Calculated properties

Crystal; Space group; System; Theory; Remark; Result
monoclinic zirconium dioxide; #14; F atom occupying an O lattice site adjacent to a Ga atom occupying a Zr lattice site, charge -1, spin 1/2, on the O site with 3 Zr at a mean 2.09 Å, about C1 symmetry, nucleus: O with 3 Zr at 2.08 to 2.18 Å, 2.48 Å from the atom with the most spin; PBEsol on HSE06 geometries; this charge is never the stable one; "isotropic ¹⁷O hyperfine constant A_iso -29.9 MHz; axial component of the ¹⁷O hyperfine tensor, (A∥ − A_iso)/2 -2.54 MHz; oxygen-17 quadrupole coupling constant (QCC) 0.34 MHz; spin-up minus spin-down electron count in the atom's Voronoi cell 0.036 electrons"
α-aluminum oxide; -; La atom occupying an Al lattice site adjacent to a vacant O site, charge -1, spin 1/2, about C1 symmetry, nucleus: O with 4 Al at 1.86 to 2.06 Å, 2.9 Å from the atom with the most spin; HSE06; -; "isotropic ¹⁷O hyperfine constant A_iso -24.8 MHz; axial component of the ¹⁷O hyperfine tensor, (A∥ − A_iso)/2 -2.93 MHz; oxygen-17 quadrupole coupling constant (QCC) 2.74 MHz; asymmetry parameter η 0.27; spin-up minus spin-down electron count in the atom's Voronoi cell 0.024 electrons; net s-electron spin within the atom's projector augmented-wave sphere 0.003 electrons"